Computed values

Task: estimate the r2SCAN+rVV10 result for a surface Co atom (bonded to 7 Si, and to Ge of the adsorbate; 0.4 Å below the adsorbate-free surface's top heavy atom) beside reacted GeCl4 (split into Cl3Ge (on Co and Si) and Cl (on Co and Si)) on clean Si-Co-Si trilayer-terminated CoSi$_2$(111) (coverage 0.91 per nm²) (remark: other products may be lower).
Answer: smallest bond length d(Co–Si) 2.26 Å, largest bonded Co–Si distance 2.50 Å and d(Co–Ge_ads) 2.24 Å